First-principles data

hexagonal ZnIn2S4 (P63mc) / HSE06+D3 / calculated E_g^dir: 1.23 eV / mass per unit volume: 4.54 g/cm3 / ΔE vs. competing phases: 86 meV atom⁻¹; vs measured: optical gap = 2.44 eV (hexagonal, powder, hydrothermal flower-like particles about 1 um across, approximate value, UV-vis diffuse reflectance); ZnIn2S4 ((III)a layered polytype, R3m): density = 4.42 g/cm³
matlockite-type BiOCl / HSE06 / calculated E_g^dir: 4.12 eV; vs measured: smallest direct gap = 3.5 eV (298 K, optical absorption)
monoclinic Cs3Lu3Hf2S10 (Cm) / HSE06 / calculated E_g^dir: 3.25 eV / calculated E_g^SOC: 2.82 eV
cubic KBF4 (F-43m) / HSE06 / calculated E_g^dir: 9.41 eV